Simulation summary

r2SCAN molecular dynamics gives the recoil ejection of Cl from the surface of Si(110) with an on-top H monolayer (one per top Si) plus an additional 4.8 HCl per nm² (outermost Cl coordinated to 1 Si of the surface, one run after a 4.766 eV kick straight out along the normal, lateral cell area 1.25 nm², 0 K) a ΔPE at 10.27 fs of 0.63 eV, a ΔPE at 22.5 fs of 1.57 eV, a ΔPE at 37.9 fs of 2.28 eV, a ΔPE at 62.1 fs of 2.69 eV, a ΔPE at 106.1 fs of 3.43 eV and a ΔPE at 178.22 fs of 3.30 eV. r2SCAN molecular dynamics gives one impact of a neutral 25 eV Ar atom on rearranged form of bare β-Si3N4(0001) (incident along the normal, aimed at a point 0.1 Å from the highest atom, which is N, on a line that passes 0.10 Å from N at the top and 1.47 Å from Si 0.6 Å below the top, slab at 0 K, depths below the host's highest atom, negative above it) (remark: one trajectory, not a mean) a ΔPE at 57.2 fs of 16.75 eV, a ΔPE at 97.9 fs of 16.14 eV, a ΔPE at 165 fs of 12.23 eV, a ΔPE at 215.3 fs of 11.61 eV, a ΔPE at 265.8 fs of 9.57 eV and a ΔPE at 317.6 fs of 8.86 eV.